crystal, symmetry, case, theory, remark, result
Al1 Bi1 O3, Cm, in the BiGaO₃ lattice, HSE06, -, theoretical minimum vertical band gap 4.181 eV
Ca1 Co2 P1 Si1, Fmm2, -, r²SCAN, -, volume 14.2 Å³ per atom
Ga1 N1 Ti2, R3m, -, r²SCAN, without LO-TO splitting, highest phonon wavenumber at q = 0 (without LO–TO splitting) 596 1/cm
N4 O2 Ti1 Zr3, Cm, -, HSE06, doubtful: the cell and its end members may not have kept one structure, "energy of mixing ΔE_mix (reference states: Ti₂N₂O and Zr₂N₂O, both in space group C2/m) 1.737 meV atom⁻¹"
Ag4 La1, I4/mmm, -, PBEsol, -, "electronic DOS in a window of about ±0.2 eV centered on the Fermi energy 0.424 states/eV per atom; isotropically averaged Drude plasma energy 4.864 eV; ab-plane unscreened plasma frequency 5.080 eV; ω_p ∥ c 4.401 eV; product of resistivity and electron mean free path, averaged over directions 14.92 10⁻¹⁶ Ω m²; bulk resistivity × MFP, basal plane 13.74 10⁻¹⁶ Ω m²"
As1 Ga5 N4, R3m, -, PBEsol, -, wavenumber of the lowest-lying optical phonon at the Brillouin zone centre (negative if imaginary) 41.01 1/cm
Ba1 Te1, Pm3̄m, -, DD-RSH-CAM, -, theoretical E_g 1.57 eV
Ag1 Au1 Sc2, P4/mmm, -, MACE-MPA-0 (machine-learned potential), -, wavenumber of the lowest-lying optical phonon at the Brillouin zone centre (negative if imaginary) 66.28 1/cm